Computed values

compound	space group	case	functional	result
NaCl-type LaS	-	neutral hydrogen interstitial, supercell size: 32 atoms, chemical potential limit: S-rich	r2SCAN	formation energy -0.10 eV
BiSnIn3	P-1	antimony-on-tin substitution, substitution level 1/6	r2SCAN	substitutional energy -0.26 eV